- chalcopyrite lithium gallium telluride: DFT-r2SCAN maximum zone-centre phonon frequency ω_max of the modelled cell 310.7 1/cm